{"formula": "V-doped 2H-WSe₂ (P63/mmc, 12.5% of W sites substituted, 2.0×10²¹ cm⁻³)", "case": "ordered uncharged dopants in a bulk layered crystal, r2SCAN+rVV10-optimized lattice of the undoped material, spin-orbit effects ignored", "xc": "HSE06 on r2SCAN+rVV10 geometries", "remark": "not checked against measurements", "E_c(0.25 of K→H) − E_CBM in the undoped host [eV]": 0.259, "energy depth of the K valence valley under the valence band edge, undoped host [eV]": 0.192}